First-principles data

r²SCAN run on C segregated at the Σ3 (111)[1-10] symmetric tilt grain boundary in fcc Ir, most stable interstitial site, one solute atom per 0.77 nm² (remark: this method missed its lab check) finished: segregation energy from an interstitial site in bulk Ir (negative if bound) = 0.02 eV